DFT results

Na₅Ni₂F₁₂ in C2 by r2SCAN+U -> volume 12.7 Å³/atom
YBeSi in I4₁md by r2SCAN -> density 3.98 g/cm³, cohesive energy 4.88 eV/atom, states at Fermi level 0.39 per eV per atom
scheelite-type NH₄ReO₄ in I4₁/a by G0W0 from r2SCAN, before the exciton -> calculated band gap by G0W0, before the exciton 7.26 eV
SnWO4 in Cmc21 by r2SCAN -> density 7.33 g/cm³, cohesive energy 5.71 eV/atom
CaRh₃B₂ in P6/mmm by the RPA on formation and cohesion (on PBEsol's orbitals) -> formation energy by the RPA -0.61 eV per atom, cohesive energy by the RPA 5.40 eV per atom
ordered Cs₀.₅Rb₀.₅TcI₃ in Fm3̄m by r2SCAN+rVV10 -> energy of formation -0.62 eV/atom
LiYS2 in R-3m by TASK -> calculated excess of the least direct gap over the band gap in TASK 1.03 eV
Rb₂NiC₂ in P3̄m1 by r2SCAN+rVV10 -> shear modulus 16 GPa, Young's modulus 42 GPa
Li3Bi in P63/mmc by HSE06 -> calculated band gap 0.84 eV; vs measured: Li3Bi (Fm-3m): band gap 0.7 eV (thermal gap)
Zr₂PtIn₈ in P4/mmm by r2SCAN -> bulk modulus 87 GPa
TbCuO₂ in R3̄m by PBEsol, Reuss's bound at 300 K -> Reuss bulk modulus at 300 K by PBEsol 123.9 GPa
CsPaSe3 in Pm-3m, element: Cs by r2SCAN+rVV10, harmonic -> lowest optical phonon at Γ (negative if imaginary) by r2SCAN 58 cm⁻¹, highest phonon at Γ without the LO shift by r2SCAN 185 cm⁻¹, lowest phonon among the waves that double the cell (negative if imaginary) by r2SCAN 29 cm⁻¹, most imaginary phonon (negative, or 0 if there is none) by r2SCAN 0 cm⁻¹, top of the phonon spectrum by r2SCAN 264 cm⁻¹, mean phonon frequency by r2SCAN 100 cm⁻¹
Er₃Cu₄Si₄ in Immm by PBE -> energy of formation -0.64 eV/atom
Os₃P in P6₃/mmc by PBE -> net moment 0.00 μB/atom
LaTi(BO₃)₂ in P1̄ by r2SCAN -> energy of formation -3.09 eV/atom
KSc(CO₃)₂ in R3̄ by HSE06 -> electronic permittivity 2.59, lowest optical vibration at Γ 112 cm⁻¹, highest vibration at Γ, with the longitudinal shift 1629 cm⁻¹